Calculated properties

ZrSn₂ (I4₁/amd, tetragonal) was studied in DFT (PBEsol), where its atomic volume equals 22.7 Å3/atom.
Within r²SCAN+D3(BJ), Ga₂SeS (Cm, monoclinic) is found to have an atomic volume of 23.2 Å3/atom.
Within DFT (PBEsol), TeSe₂ (P4₁2₁2, tetragonal) is found to have an atomic volume of 29.3 Å3/atom.
Be₃Zn₄S₅Se₂ (R3m, rhombohedral) was studied in MACE-MPA-0 (machine-learned potential), where its atomic volume equals 18.7 Å3/atom.
Within DFT (PBEsol), Mg₂CrTaN₄ (P2/m, monoclinic) (+1.5% uniaxial strain along [100]) is found to have an atomic volume of 9.9 Å3/atom.
Fe6AlGe (P4/mmm) was studied in PET-OMat-S (machine-learned potential), where its atomic volume equals 12.1 Å3/atom.
Within PET-OMAD-S (machine-learned potential), IrRhZnAl (F4̄3m, cubic) is found to have an atomic volume of 13.2 Å3/atom.
Within PET-OMat-S (machine-learned potential), Cu₂SnTe₃ (Imm2, orthorhombic) is found to have an atomic volume of 29.4 Å3/atom.
Pb4CaTe5 (R-3m) was studied in DFT (PBEsol), where its atomic volume equals 33.1 Å3/atom.
Pd3Co2 (Cmmm) was studied in PET-OMat-S (machine-learned potential), where its atomic volume equals 13.8 Å3/atom.
Within HSE06+D3, La₂SnBr₂ (R3̄m, rhombohedral) (+1% biaxial strain in the (0001) plane) is found to have an atomic volume of 36.7 Å3/atom.
FeGe2F6 (P-1) (-3% biaxial strain in the (001) plane) was studied in r²SCAN+rVV10, where its atomic volume equals 14.6 Å3/atom.